LaCoPdSb2 [P4/nmm], (110) surface, 6.8 Å film
functional: HSE12s
remark: doubtful: it includes the strain energy of another functional's geometry
surface energy: 1.06 J/m²

Pb4S3Se [Pmmn], (100) surface, 6.3 Å film
functional: DFT-r2SCAN
surface energy: 0.64 J/m²

tetragonal HfCuGe2(101) [P4/nmm], 3.5 Å thick layer
functional: MS-B86bl
remark: doubtful: it includes the strain energy of another functional's geometry
surface energy: 1.51 J/m²

Ca2Mg6Y [P6/mmm], (10-10) surface, 7.9 Å film
functional: DFT (LDA)
remark: doubtful: it includes the strain energy of another functional's geometry
surface energy: 0.75 J/m²

monoclinic MgBe2S3(010) [Cc], 10.9 Å thick layer
functional: WC
remark: doubtful: it includes the strain energy of another functional's geometry
surface energy: 0.78 J/m²

tetragonal Ta4VGe3(101) [I4/mcm], 11.1 Å thick layer
functional: PET-OMAD-S (machine-learned potential)
surface energy: 2.16 J/m²

In3PSb2 [Cm], (010) surface, 13.4 Å film
functional: DFT-r2SCAN
surface energy: 0.49 J/m²

monoclinic CuWO4(001) [P2_1/c], 7.9 Å thick layer
functional: DFT-PBEsol
remark: not the ground state
surface energy: 0.76 J/m²

tetragonal LaAgCuGe2(100) [I-4m2], 8.5 Å thick layer
functional: r²SCAN+D3(BJ)-ATM+SOC
remark: doubtful: it includes the strain energy of another functional's geometry
surface energy: 1.45 J/m²

monoclinic Fe2Pd8Au(110) [C2/m], 11.2 Å thick layer
functional: DFT-PBEsol
surface energy: 1.99 J/m²

rhombohedral Hg3ZnTe4(11-20) [R3m], 9.1 Å thick layer
functional: DFT-HSE06
remark: doubtful: it includes the strain energy of another functional's geometry
surface energy: 0.14 J/m²

BaSrCrO4 [P21/m], (010) surface, 14.4 Å film
functional: DFT-HSE06
surface energy: 0.49 J/m²

rhombohedral Ta6Mo(10-10) [R-3], 10.5 Å thick layer
functional: EAM (force field)
surface energy: 2.23 J/m²

Mg2Tl [P-62m], (10-10) surface, 14.1 Å film
functional: DFT-r2SCAN
surface energy: 0.63 J/m²

rhombohedral Mg2Au4AgAl(11-20) [R-3m], 9.1 Å thick layer
functional: HSEsol
remark: doubtful: it includes the strain energy of another functional's geometry
surface energy: 1.04 J/m²

monoclinic Na2Li2NpO5(010) [Cm], 9.0 Å thick layer
functional: PBEsol+U
remark: doubtful: it includes the strain energy of another functional's geometry
surface energy: 0.52 J/m²

tetragonal PtAu4Ag4(100) [I4/mmm], 8.5 Å thick layer
functional: DFT-r2SCAN
surface energy: 1.14 J/m²

monoclinic RbLiZnO2(100) [C2/m], 14.3 Å thick layer
functional: DFT-HSE06
surface energy: 0.53 J/m²

MAX-phase Ti2GaC(11-20), 7.6 Å thick layer
functional: DFT-r2SCAN
surface energy: 2.52 J/m²

orthorhombic W4Mo4Cr(001) [Fmmm], 13.2 Å thick layer
functional: PET-OMat-S (machine-learned potential)
surface energy: 2.92 J/m²

tetragonal Zr4NO(110) [I4_1md], 10.7 Å thick layer
functional: DFT-PBEsol
surface energy: 2.54 J/m²

EuCl2 [Pnma], (010) surface, 4.4 Å film
functional: DFT-PBEsol
surface energy: 0.11 J/m²

cubic TiRuRhIn(110) [F-43m], 6.6 Å thick layer
functional: DFT-HSE06
remark: doubtful: it includes the strain energy of another functional's geometry
surface energy: 2.18 J/m²

cubic NaBaHgBi(110) [F-43m], 14.1 Å thick layer
functional: DFT-r2SCAN
surface energy: 0.40 J/m²

cubic PtAg3(311) [Pm-3m], 6.0 Å thick layer
functional: EAM (force field)
surface energy: 1.42 J/m²

tetragonal YAgSe2(001) [P-42_1m], 8.6 Å thick layer
functional: DFT-r2SCAN
surface energy: 0.48 J/m²

orthorhombic Ti5Co6Ni(001) [Immm], 5.9 Å thick layer
functional: EAM (force field)
surface energy: 1.74 J/m²

Be2SnGeP4 [I-4], (100) surface, 7.9 Å film
functional: DFT-PBEsol
remark: doubtful: the cells may differ in a second way, such as a distortion that only some of them made, so their differences needn't come from the stated change
surface energy: 1.12 J/m²

tetragonal HfZr2CN2(001) [I4/mmm], 13.8 Å thick layer
functional: MS0
remark: doubtful: it includes the strain energy of another functional's geometry
surface energy: 1.15 J/m²

ScHfTi2Sb2 [I4mm], (100) surface, 3.9 Å film
functional: TM
remark: doubtful: it includes the strain energy of another functional's geometry
surface energy: 1.87 J/m²

orthorhombic Rh3CuZn2(010) [Cmmm], 18.9 Å thick layer
functional: WC
remark: doubtful: it includes the strain energy of another functional's geometry
surface energy: 2.18 J/m²

tetragonal Y4ZnAl3(110) [P4/mmm], 5.0 Å thick layer
functional: DFT-PBEsol
surface energy: 1.18 J/m²